DFT results

A Mn_Ga-V_Ga pair in wurtzite GaN (space group P6_3mc, hexagonal) (charge -3, spin 2, about Cs symmetry, nucleus: Ga with 4 N at 1.93 to 1.96 Å, 3.27 Å from the atom with the most spin, mean of 2 alike) was studied in DD-PBE0 on HSE06 geometries (remark: may be spin-contaminated), where its quadrupole coupling eQVzz/h of ⁶⁹Ga equals -7.47 MHz and its net spin on the atom (in its Voronoi cell) equals 0.006 electrons.